Simulation summary

N12 gives Cr4MoTaTi2 (Pmmm, no. 47) a formation enthalpy of 0.1 eV/atom. GGA-PBEsol gives FePdPtTe6 (P312, no. 149) a formation enthalpy of -0.3 eV/atom. r2SCAN-L gives Mo2Co3Ni3 (P-6m2) (remark: doubtful: it includes the strain energy of another functional's geometry) a formation enthalpy of 0.0 eV/atom. GGA-PBEsol predicts that CdHg5SSe5 (P3m1, no. 156) has a formation enthalpy of -0.3 eV/atom. RPA@r2SCAN predicts that RuY (P6_3/mmc, no. 194) has a formation enthalpy of -0.2 eV/atom. r2SCAN meta-GGA predicts that Na2PSe4Tl (I-42m, no. 121) has a formation enthalpy of -0.7 eV/atom. OFR2 gives Al5BiN3P (R3m, no. 160) (remark: doubtful: it includes the strain energy of another functional's geometry) a formation enthalpy of -0.8 eV/atom. SCAN predicts that F6MgMn (P312, no. 149) has a formation enthalpy of -3.1 eV/atom. SOGGA predicts that ZrTiSn2Se2 (P4mm) has a formation enthalpy of -0.8 eV/atom. RPA@PBEsol gives AgCrRh2 (P4/mmm, no. 123) (remark: doubtful: it includes the strain energy of another functional's geometry) a formation enthalpy of 0.0 eV/atom. r2SCAN meta-GGA gives Ge2V (I4/mmm, no. 139) a formation enthalpy of -0.1 eV/atom. SCAN gives Ba2BiTaO6 (C2/m) a formation enthalpy of -2.8 eV/atom. MACE-MPA-0 (machine-learned potential) predicts that CsS2Ti (R3m, no. 160) has a formation enthalpy of -1.2 eV/atom. HSE06 hybrid DFT predicts that BeHg5S3Se3 (P3m1, no. 156) (remark: doubtful: it includes the strain energy of another functional's geometry) has a formation enthalpy of -0.3 eV/atom. MACE-MPA-0 (machine-learned potential) predicts that Pd2RuSi4Zr (Pm, no. 6) has a formation enthalpy of -0.5 eV/atom. rev-vdW-DF2 predicts that Al6IrNi3Pt2 (Amm2, no. 38) (remark: doubtful: it includes the strain energy of another functional's geometry) has a formation enthalpy of -0.8 eV/atom. WC gives InPd2Sr (Pmma, no. 51) (remark: doubtful: it includes the strain energy of another functional's geometry) a formation enthalpy of -0.6 eV/atom. HSE06 hybrid DFT gives BiGa2Pd8 (C2/m, no. 12) (remark: doubtful: it includes the strain energy of another functional's geometry) a formation enthalpy of -0.6 eV/atom. N12 gives Se5TeZr3 (R3, no. 146) (remark: doubtful: it includes the strain energy of another functional's geometry) a formation enthalpy of -1.2 eV/atom. HSE06+D3(BJ) predicts that Ge2TeSe6 (P-31m) (remark: doubtful: it includes the strain energy of another functional's geometry) has a formation enthalpy of -0.1 eV/atom. GGA-PBEsol gives BaPd2Sb2 (I4/mmm, no. 139) a formation enthalpy of -0.8 eV/atom. GGA-PBEsol predicts that MoO6V2 (P-31m, no. 162) has a formation enthalpy of -2.3 eV/atom. HSE06 hybrid DFT predicts that Mg6SnO8 (Fm-3m) has a formation enthalpy of -2.6 eV/atom. r2SCAN+SOC predicts that BaLaSr4 (Amm2, no. 38) (remark: doubtful: it includes the strain energy of another functional's geometry) has a formation enthalpy of 0.1 eV/atom.